When Cl at the Σ11 (113)[11̄0] symmetric tilt grain boundary of fcc Au (solute coverage of one atom per 0.71 nm²) is calculated with DFT-r2SCAN (remark: this method missed its lab check), the energy change on moving the solute from a substitutional site in bulk Au to the most stable segregation site is -0.36 eV.